At the DFT (PBEsol) level, Mo<sub>2</sub>HfSi<sub>6</sub> in C222, No. 21 shows a bulk modulus of 190 GPa.
At the PET-MAD-S 1.6 (machine-learned potential) level, AuV in Pmma, No. 51 shows a bulk modulus of 190 GPa.
According to SevenNet-0 (machine-learned potential), IrTi<sub>3</sub>Sc<sub>2</sub> in R-3m, No. 166 (remark: doubtful: it relaxed to a cell whose proportions differ from the given one's by over 8%) has a bulk modulus of 124 GPa.
At the DFT (PBEsol) level, HfAg2 in P6/mmm shows a bulk modulus of 132 GPa.
At the EAM (force field) level, TiAg2 in P4/nmm shows a bulk modulus of 98 GPa.
According to PET-OMat-S (machine-learned potential), Sn<sub>2</sub>SiGe<sub>3</sub> in P3m1, No. 156 has a bulk modulus of 50 GPa.
According to GFN1-xTB (tight binding), AgCu8 in I4/mmm has a bulk modulus of 80 GPa.
According to DFT (PBEsol), RbHgScF6 in P312 has a bulk modulus of 26 GPa.
According to PET-OMAD-S (machine-learned potential), GaAlSb2 in Pmm2 has a bulk modulus of 48 GPa.
According to DFT (PBEsol), Ir<sub>2</sub>Ti<sub>2</sub>La in I4/mmm, No. 139 has a bulk modulus of 147 GPa.
At the DFT (PBEsol) level, ordered Mg<sub>0.5</sub>Hg<sub>0.5</sub>S in Pmc2<sub>1</sub>, No. 26 shows a bulk modulus of 58 GPa.
According to DFT (PBEsol), TaYN<sub>2</sub> in R-3m, No. 166 has a bulk modulus of 257 GPa.